First-principles data

| Crystal | Symmetry | Case | lab value | Theory | Remark | Result |
|---|---|---|---|---|---|---|
| SnHg2Ag2Zr15 | P42/m, No. 84 | (210) slab | - | r²SCAN+rVV10 | - | γ_surf 2.1 J/m^2 |
| Mo2Tc2C3 | P63/mmc | - | - | DFT (PBEsol) | - | volume 11 Å³/atom |
| Cu2Zr4NaSi4P2Se2Cl | I4/mmm, No. 139 | - | - | r²SCAN+rVV10 | - | theoretical density 5.18 g/cc; formation energy ΔE_cp relative to the most competing phases 39 meV per atom; atomization energy per atom 5.24 eV atom⁻¹; total density of states (TDOS) at E_F 0.15 per eV per atom |
| Cr3H3SiCO6 | P-3, No. 147 | - | - | r²SCAN+U+rVV10 | - | bulk modulus B 43 GPa |
| Ni3ZnGaAl | P4mm | - | - | r2SCAN meta-GGA | - | DFT-r2SCAN adsorption energy of atomic hydrogen -0.60 eV; E_ads of CH3 (r2SCAN) 0.72 eV; r2SCAN adsorption energy of H relative to that of CH3 -1.32 eV |
| RhCr2GaO6 | C2/c, No. 15 | ion: Cu, by: interstitial, directions: 1 | - | HSE06 (on a learned potential's structures, which DFT didn't relax again where its forces were small, with any size correction from that potential's own relaxations, and in HSE06's lattice) | here with no correction for the supercell's size | E_m (Cu_i, lowest-barrier path, HSE06) 2.06 eV |
| W3Lu2O12 | R-3c, No. 167 | (01-12) slab | - | r2SCAN meta-GGA | - | γ_surf 0.4 J/m^2 |
| Hf5Te3 | P63/mcm, No. 193 | - | - | r2SCAN meta-GGA | - | volume 22 Å³/atom |
| LaNaSiO4 | P21/c, No. 14 | no spin | - | r2SCAN meta-GGA | - | calculated energy band gap 5.3 eV |
| BiK3S3 | P213, No. 198 | - | - | r2SCAN meta-GGA | - | calculated energy band gap 2.9 eV |
| NaSc2Ta2N5 | R-3m | (0001) surface | - | r²SCAN+rVV10 | - | WF 2.8 eV |
| Zr3Mg2CaN6 | P-3m1, No. 164 | - | - | r2SCAN meta-GGA | - | formation energy -1.6 eV atom⁻¹ |
| PbB2O4 | Pbcn, No. 60 | compare: mixture | PbB2O4 (phase not stated): formation enthalpy = -1550 kJ/mol | RPBE | - | volume V from the Hammer–Hansen–Nørskov functional (RPBE) 14.00 Å³/atom; ΔE_f (RPBE) -1.981 eV atom⁻¹ |
| Cu2S3 | C2, No. 5 | - | - | r²SCAN+rVV10 | - | volume 16 Å³/atom |
| LuMgAlO4 | Pnma | - | - | r2SCAN meta-GGA | - | volume 10 Å³/atom |
| Ca2BeSO4F4 | Amm2, No. 38 | - | - | r²SCAN+rVV10 | - | formation energy -3.2 eV atom⁻¹ |
| MgSrO2 | P4/mmm, No. 123 | - | - | r²SCAN+U | - | volume 14 Å³/atom |
| MnGaN2 | I-42d | - | - | r2SCAN meta-GGA | the magnetic order is undecided | maximum local magnetic moment 3.09 μB; magnetization 0.00 T; absolute DOS spin polarization at E_F 0.00 % |
| ZrTiZn4 | F-43m | - | - | r2SCAN meta-GGA | - | calculated energy band gap 0.0 eV |
| Mn11WP23N | P1, No. 1 | - | - | r2SCAN meta-GGA | the magnetic order is undecided | net magnetic moment μ 0.1 μB/atom |
| Ti10Si5Te2 | Ccce, No. 68 | - | - | a learned potential, on a structure that the potential relaxed and DFT didn't | - | mean atomic volume of the structure optimised with a machine-learned potential and not with DFT 16.39 Å³/atom; MLIP formation energy (MLIP-relaxed structure, no DFT relaxation) -0.707 eV atom⁻¹; MLIP energy above competing phases (MLIP-relaxed structure, no DFT relaxation) 43 meV per atom |
| KZn2ScSe4 | P-3m1 | - | - | HSE06 hybrid DFT | - | calculated E_g^dir 2.45 eV; calculated electronic band gap E_g with SOC included 2.21 eV; theoretical density 4.43 g/cc; formation energy ΔE_cp relative to the most competing phases 35 meV per atom |
| CaLiTeI | P-3m1, No. 164 | - | - | r²SCAN+rVV10, without spin-orbit coupling, averaged at 300 K, over all directions | - | avg. m_h* 1.19 m_e |
| Sn2Sr6O | P21/c, No. 14 | - | - | the study of doping limits (r²SCAN, against HSE06's band edges) | - | VBM-referenced Fermi energy at the hole-doping limit -0.24 eV |